When an O vacancy in a stack of monoclinic HfO2(010) between W(110) electrodes (4.4 Å from the electrode's outer plane at interface 2, in the monoclinic HfO2, at a site bonded to 3 Hf, 9.4×10¹³ per cm²) is calculated with r²SCAN (remark: one site in one model; only metastable here; another form of the defect shifts it differently; only its sign was checked against measurements), the shift of the electron barrier (positive if the effective work function rises) is -0.43 eV.
When one Ti atom filling a single Ni vacancy 4.2 Å beneath the Al/Ni-terminated (110) facet of NiAl is calculated with rev-vdW-DF2 (remark: this method missed its lab check on pure metals), the substitution energy (Ti taken from solid Ti, Ni returned to ferromagnetic solid Ni) is 1.62 eV.